Computed values

According to r2SCAN, a potassium atom occupying a strontium lattice site in SrMgPdZn intermetallic (space group R3m, #160) (1 of 13 replaced) has a density of states within about 0.4 eV of the Fermi level of 0.468 states/eV per atom. At the PET-OMat-S (machine-learned potential) level, Sc6Ru5Sn (space group Immm) (remark: without LO-TO splitting) shows a top optical phonon of 287 cm⁻¹. At the PBEsol level, Mn2Pt3Ni3La4Si8 (space group C2, #5) shows an energy of formation of -0.90 eV per atom. According to PET-MAD-S 1.6+D3(BJ) (machine-learned potential), neutral gallium on the indium site in ordered In0.5Ga0.5P0.5Sb0.5 (space group I212121, #24) (32-atom cell, μ_i = μ_i(pure element)) has a defect formation energy of -0.13 eV. At the LDA level, In3PAs2 (space group Pm, #6) shows a calculated gap between filled and empty levels of 0.021 eV. According to r2SCAN, a gold atom occupying a nickel lattice site (site 1 of 5) in CrFeNi14 intermetallic (space group P4/mmm, #123) (1 of 28 replaced) has a density of states within about 0.4 eV of the Fermi level of 1.052 states/eV per atom, a spin polarisation near the Fermi level of -42.57 %, a net spin moment of the cell of 30.26 μB and a largest spin moment on one atom of 3.200 μB. According to r2SCAN, a neutral manganese self-interstitial in rubidium manganese selenide (Rb2Mn3Se4) (space group Ibam, #72) (periodic cell with 36 atoms) (remark: not the ground state) has a largest shift of a host atom of 0.178 Å. According to rSCAN, cobalt aluminum silicide (Co2AlSi2) (space group P-3m1, #164) has a density of states within about 0.4 eV of the Fermi level of 0.322 states/eV per atom.